Computed values

Calculations on the (112̄2) facet of UIr₃B₂ (P6/mmm) with r²SCAN yield a surface energy of 2.12 J/m2. Calculations on Be2SnGeAs4 (I-4) (temperature: 900, carriers: electrons, doping: 19) with AMSET, without screening, in r2SCAN with spin-orbit coupling yield a Seebeck coefficient with 10¹⁹ electrons per cm³ at 900 K by AMSET of -437 μV/K. With phonons at Γ and the response to a field (r2SCAN), we obtain for AlSb (F4̄3m) a static permittivity, as AMSET was given it of 11.5 and a polar phonon's effective energy of 41 meV. With r²SCAN, we obtain for Y₁₂Ni₆Zn (Im3̄) a bulk modulus of 56 GPa. Calculations on Lu2RuCu3Si4 (P-4m2) with r²SCAN yield a net moment of 0.00 μB/atom. With HSE06, we obtain for LiRuF₆ (R3̄) a calculated least direct gap of 3.71 eV and a calculated band gap with spin-orbit coupling of 3.59 eV. With r²SCAN, we obtain for SrAg6Si2 (P4/mmm) a phonon-limited resistivity at 300 K along the best direction in r2SCAN, with any correction for spin-orbit coupling of 10.68 μΩ cm. With HSE06, we obtain for Cs₂IrOCl₅ (Cmcm) a calculated band gap of 2.87 eV. Calculations on La₄IrO₇ (C2/m) with r²SCAN (remark: the magnetic order is undecided) yield a net moment of 0.03 μB/atom. Calculations on Ca₃PdAu (P2₁/c) with Meep, on r2SCAN yield a wire-grid extinction ratio at 193 nm of 10.1 dB and a wire-grid transmittance at 193 nm of 22 %. Calculations on MgCdZn₂S₄ (I4̄2m) with G0W0 with spin-orbit coupling yield a calculated band gap of 3.70 eV. Calculations on the (116) facet of Nb₂Pd (I4/mmm) with r²SCAN yield a work function of 4.11 eV. Calculations on TaCo₃Ga₂ (P3̄m1) with GGA-PBEsol yield a net moment of 0.33 μB/atom. With HSE06, we obtain for SrCaLaBiO₆ (Pc) (temperature: 300) a lattice thermal conductivity along c at 300 K by the Boltzmann equation in HSE06 of 2.21 W/(m K). Calculations on TiV₃ (P4/nmm) with r2SCAN, from the Fermi surface yield a mean plasma frequency of 3.52 eV. With r2SCAN+rVV10, we obtain for Ca₆Bi₃O (Cmc2₁) a volume of 33.0 Å³/atom.